{"compound": "NiSi", "space_group": "Pnma", "system": "randomly placed interstitial H atoms, 6.2 per 100 lattice sites", "method": "DFT-PBEsol", "typical H–H NN distance [Å]": 3.78, "typical separation of H from its nearest Ni neighbour [Å]": 1.67, "typical separation of H from its nearest Si neighbour [Å]": 1.94, "typical Ni–Ni NN distance [Å]": 2.65, "typical separation of Ni from its nearest Si neighbour [Å]": 2.27, "typical Si–Si NN distance [Å]": 2.65}